DFT results

Pt7Cu in Fm-3m, Re substituting for Pt (next to 12 Pt), 1 in 28; DFT-r2SCAN; lattice constant a 7.797 Å; mean distance from the doped site to its 12 nearest neighbours 2.716 Å; change in volume per atom -0.334 %
Mg-Ni-In compound MgNi2In in P6_3/mmc, (10-10) face, 7.4 Å thin film; HSEsol (remark: doubtful); density of states within about 0.2 eV of the Fermi level 0.487 states/eV per atom
CuO4S, N_O defect (1-fold site) in a sheet, 1-in-16 replacement; DFT-r2SCAN (remark: not the ground state); calculated widest gap near the Fermi level 3.649 eV; calculated gap between filled and empty levels 0.427 eV
Pd-Ag-Sn compound Pd2AgSn4 in R-3m, As_Sn defect (10-fold site), 1-in-16 replacement; DFT-r2SCAN; density of states within about 0.4 eV of the Fermi level 0.368 states/eV per atom
MnAu5Ni6 in Pmm2; MACE-MPA-0 (machine-learned potential); formation energy 0.12 eV per atom
hafnium iridium germanide (HfIrGe) in Pnma, (100) face, 9.7 Å thin film; DFT-HSE06 (remark: doubtful: it includes the strain energy of another functional's geometry); surface energy 2.06 J/m²
aluminum vanadium oxide (Al2V2O7) in C2/c, (001) face, 4.8 Å thin film; r2SCAN+D3(BJ)-ATM; net magnetic moment 0.18 μB per atom
As3Ga2In3P2 in Cm, (010) face, 6.2 Å thin film; DFT-HSE06; ionization potential 5.47 eV
Y2Pt5Cu5 in Pmmm, neutral Pt-on-Y antisite (6-fold site), 24-atom cell, from the pure elements; PET-OMat-S (machine-learned potential) (remark: doubtful); formation energy 3.44 eV
Cd4Hg2Se5Te in Cm, Te_Se^{×} defect (site 5 of 5), vs. pure elements, 36 atoms/cell; DFT-HSE06 (remark: doubtful: it includes the strain energy of another functional's geometry); formation energy 0.34 eV
PSi, Va_Si^{×} defect in a sheet, phosphorus-rich, 64 atoms/cell; DFT (LDA) (remark: doubtful: it includes the strain energy of another functional's geometry); formation energy 2.59 eV
TiVSn in I4/mmm, (001) surface, 14.3 Å film; DFT-HSE06 (remark: doubtful: it includes the strain energy of another functional's geometry); surface energy 0.95 J/m²